Within HISS, N at a substitutional site (N_C) in cubic diamond (carbon) (total magnetic moment 0 μB for q = +1 and 1 μB for q = 0) (remark: such values missed their lab check) is found to have a spectral width of the emission at T = 0 K (h⁺ capture, initial q = 0) of 0.58 eV.
In incorporated on the Ga sublattice paired with S incorporated on the O sublattice (In_Ga–S_O) in beta-gallium sesquioxide (charge +1, spin 1/2, on the O site with 3 Ga at a mean 1.91 Å and the Ga site with 6 O at a mean 2.00 Å, about C1 symmetry, nucleus: Ga with 6 O at 1.92 to 2.06 Å, 3.17 Å from the atom with the most spin) was studied in r2SCAN on HSE06 geometries (remark: this charge is never the stable one; the isotropic part lacks core polarization; in a test radical the isotropic part was over 25% off the all-electron value), where its gallium-69 contact hyperfine constant equals -28.5 MHz and its anisotropic part (A∥ − a_iso)/2 of the ⁶⁹Ga hyperfine interaction equals -0.58 MHz.
Re incorporated on the Ti sublattice (Re_Ti) in rutile titanium(IV) oxide (charge 0, spin 3/2, about D2h symmetry, nucleus: Ti with 6 O at 1.93 to 1.99 Å, 3.57 Å from the atom with the most spin, mean of 4 alike) was studied in HSE, where its Voronoi atomic spin population ρ equals 0.028 electrons, its integrated s spin density inside the atomic PAW sphere equals 0.001 electrons, its l = 1 component of the spin population in the atom's PAW sphere equals 0.001 electrons and its d contribution to the site's PAW-sphere spin magnetisation equals 0.027 electrons.
Within binary-encounter-Bethe (BEB) theory on Hartree-Fock orbitals with an ωB97M-V threshold, gaseous SnH3(CF3) (name: trihydrido(trifluoromethyl)tin) (remark: this method missed its lab check) is found to have a maximum total electron-impact ionization cross section of 8.60 Å².